DFT results

Ruddlesden-Popper Sr2ZrO4 (I4/mmm) | rigid-ion Morse (force field) | lowest optical phonon at the zone centre (negative if imaginary): 73.37 cm⁻¹
Sn2SiGeSe8 (Pmmm) | MACE-MPA-0 (machine-learned potential) | lowest optical phonon at the zone centre (negative if imaginary): -123.2 cm⁻¹
NiRh4Al5 (P4/m) | PET-OMat-S (machine-learned potential) | lowest optical phonon at the zone centre (negative if imaginary): 116.3 cm⁻¹
GeSSe (P3m1, #156) | PBE+D3(BJ) | lowest optical phonon at the zone centre (negative if imaginary): 22.61 cm⁻¹
MoS2 (molybdenum sulfide), atomically thin sheet, biaxially strained in plane by +1.2% | r²SCAN | lowest optical phonon at the zone centre (negative if imaginary): 279.5 cm⁻¹
ordered LiCl0.5I0.5 (P4mm, #99) | MACE-MPA-0+D3(BJ) (machine-learned potential) | lowest optical phonon at the zone centre (negative if imaginary): 112.5 cm⁻¹
CuSnO2 (P4mm) | LDA (remark: doubtful: it relaxed to a cell whose proportions differ from the given one's by over 8%) | lowest optical phonon at the zone centre (negative if imaginary): 159.3 cm⁻¹
CdHgSe2 (P3m1), -0.75% uniaxial strain along [1-100] | Stillinger-Weber (force field) | lowest optical phonon at the zone centre (negative if imaginary): 58.66 cm⁻¹
V2O5 (vanadium oxide) (Cmmm, #65), fixed Ta2O5 cell | PBE | lowest optical phonon at the zone centre (negative if imaginary): -660.3 cm⁻¹
osbornite (TiN), [001] axis strained uniaxially by +1.5% | PET-OMat-S (machine-learned potential) | lowest optical phonon at the zone centre (negative if imaginary): 447.3 cm⁻¹
β-Zr2N2S, sheared by +0.75% between the [1-100] and [11-20] axes | LDA | lowest optical phonon at the zone centre (negative if imaginary): 75.90 cm⁻¹ | mean electronic relative permittivity: 9.816 | long-wavelength refractive index (mean over directions): 3.133
gamma-GaSe, under biaxial strain of +1.5% in the (0001) plane | r2SCAN+D4 | lowest optical phonon at the zone centre (negative if imaginary): 59.34 cm⁻¹